{"formula": "Ge(100)-(2×1)-Cl with Cl–Ge–Ge–Cl dimers, after uptake of 12.5 O per nm²", "case": "1.28 nm² surface cell", "xc": "r2SCAN+rVV10", "remark": "a rebuilt layer, which a real surface needn't reach; this method missed its lab check on level shifts", "E_vac(modified) − E_vac(unmodified), each relative to the potential deep in the slab [eV]": -0.14}